When the (110) surface of Heusler Cu2HfAl in Fm-3m, no. 225 is calculated with learned potential, on a structure that it relaxed and DFT didn't, the adsorption energy of CO predicted by a machine-learned interatomic potential on its own optimized structure, with no DFT optimization is -2.17 eV.

When the (100) surface of ScRuSn in I4/mmm, no. 139 is calculated with learned potential, on a structure that it relaxed and DFT didn't, the adsorption energy of CO predicted by a machine-learned interatomic potential on its own optimized structure, with no DFT optimization is -2.59 eV.

When the (010) surface of Lu2Ni2In in Cmmm, no. 65 is calculated with learned potential, on a structure that it relaxed and DFT didn't, the adsorption energy of CO predicted by a machine-learned interatomic potential on its own optimized structure, with no DFT optimization is -1.70 eV.

When the (10-14) surface of HfNbC2 in R-3m is calculated with learned potential, on a structure that it relaxed and DFT didn't, the adsorption energy of CO predicted by a machine-learned interatomic potential on its own optimized structure, with no DFT optimization is -0.66 eV.

We ran learned potential, on a structure that it relaxed and DFT didn't on the (0001) surface of Ta2AlC MAX phase and found that its adsorption energy of CO predicted by a machine-learned interatomic potential on its own optimized structure, with no DFT optimization is -2.23 eV.

When the (10-11) surface of Ca3Ag3SiP2 in P-62m, no. 189 is calculated with learned potential, on a structure that it relaxed and DFT didn't, the adsorption energy of CO predicted by a machine-learned interatomic potential on its own optimized structure, with no DFT optimization is -0.98 eV.

When the (100) surface of Nb4ZnSi in P4/mcc, no. 124 is calculated with learned potential, on a structure that it relaxed and DFT didn't, the adsorption energy of CO predicted by a machine-learned interatomic potential on its own optimized structure, with no DFT optimization is -2.92 eV.

When the (103) surface of WRu3Si2 in P4/mmm, no. 123 (slab: large) is calculated with learned potential, on a structure that it relaxed and DFT didn't, the adsorption energy of CO predicted by a machine-learned interatomic potential on its own optimized structure, with no DFT optimization is -1.851 eV.

When the (100) surface of Ta2BeSi in P21/m is calculated with learned potential, on a structure that it relaxed and DFT didn't, the adsorption energy of CO predicted by a machine-learned interatomic potential on its own optimized structure, with no DFT optimization is -2.03 eV.

When the (310) surface of NaCl-type hafnium carbide is calculated with learned potential, on a structure that it relaxed and DFT didn't, the adsorption energy of CO predicted by a machine-learned interatomic potential on its own optimized structure, with no DFT optimization is -2.39 eV.

We ran learned potential, on a structure that it relaxed and DFT didn't on the (11-22) surface of Y2ZrN3 in P-3m1, no. 164 and found that its adsorption energy of CO predicted by a machine-learned interatomic potential on its own optimized structure, with no DFT optimization is -2.03 eV.

We ran learned potential, on a structure that it relaxed and DFT didn't on the (100) surface of NdRh2As in Cmcm and found that its adsorption energy of CO predicted by a machine-learned interatomic potential on its own optimized structure, with no DFT optimization is -1.65 eV.

We ran learned potential, on a structure that it relaxed and DFT didn't on the (100) surface of SrRh4As3 in Pnma, no. 62 and found that its adsorption energy of CO predicted by a machine-learned interatomic potential on its own optimized structure, with no DFT optimization is -1.19 eV.

We ran learned potential, on a structure that it relaxed and DFT didn't on the (10-14) surface of ZrNbC2 in R-3m, no. 166 and found that its adsorption energy of CO predicted by a machine-learned interatomic potential on its own optimized structure, with no DFT optimization is -0.62 eV.

We ran learned potential, on a structure that it relaxed and DFT didn't on the (131) surface of NbZn5 in Cmmm and found that its adsorption energy of CO predicted by a machine-learned interatomic potential on its own optimized structure, with no DFT optimization is -1.78 eV.

We ran learned potential, on a structure that it relaxed and DFT didn't on the (10-11) surface of CaAgP in P-62m and found that its adsorption energy of CO predicted by a machine-learned interatomic potential on its own optimized structure, with no DFT optimization is -0.52 eV.

We ran learned potential, on a structure that it relaxed and DFT didn't on the (10-10) surface of Ag2GaAlO4 in P-3m1, no. 164 and found that its adsorption energy of CO predicted by a machine-learned interatomic potential on its own optimized structure, with no DFT optimization is -0.33 eV, its adsorption energy of NH3 predicted by a machine-learned interatomic potential on its own optimized structure, with no DFT optimization is -0.98 eV and its E_ads(CO) − E_ads(NH3) (MLIP energies, MLIP-relaxed geometry, no DFT relaxation) is 0.66 eV.

We ran learned potential, on a structure that it relaxed and DFT didn't on the (100) surface of Ti10Ga3Sb3 in Fmm2, no. 42 and found that its adsorption energy of CO predicted by a machine-learned interatomic potential on its own optimized structure, with no DFT optimization is -2.33 eV.

We ran learned potential, on a structure that it relaxed and DFT didn't on the (10-1) surface of Hf2CuSi2 in C2/m, no. 12 and found that its adsorption energy of CO predicted by a machine-learned interatomic potential on its own optimized structure, with no DFT optimization is -2.73 eV.

When the (110) surface of NiPdSi2 in Pmc21, no. 26 is calculated with learned potential, on a structure that it relaxed and DFT didn't, the adsorption energy of CO predicted by a machine-learned interatomic potential on its own optimized structure, with no DFT optimization is -0.62 eV.

When the (0001) surface of AlZr6N4 in P63/mmc, no. 194 is calculated with learned potential, on a structure that it relaxed and DFT didn't, the adsorption energy of CO predicted by a machine-learned interatomic potential on its own optimized structure, with no DFT optimization is -3.23 eV.

When the (10-10) surface of LaVGe3 in P63/mmc is calculated with learned potential, on a structure that it relaxed and DFT didn't, the adsorption energy of CO predicted by a machine-learned interatomic potential on its own optimized structure, with no DFT optimization is -0.45 eV.

We ran learned potential, on a structure that it relaxed and DFT didn't on the (012) surface of HfZrNiP in P21/m and found that its adsorption energy of CO predicted by a machine-learned interatomic potential on its own optimized structure, with no DFT optimization is -1.89 eV.

When the (113) surface of Fe3Pd8 in C2/m (slab: large) is calculated with learned potential, on a structure that it relaxed and DFT didn't, the adsorption energy of CO predicted by a machine-learned interatomic potential on its own optimized structure, with no DFT optimization is -1.487 eV.